Calculations on orthorhombic PbSeSnTe (Pmn2_1, No. 31) with PBEsol0 yield a theoretical minimum direct band gap of 1.447 eV.

With HSE06, we obtain for tetragonal CsCuK4O2Se (P4/mmm, No. 123) (under uniaxial strain of -0.75% in the [001] direction) a theoretical minimum direct band gap of 2.610 eV.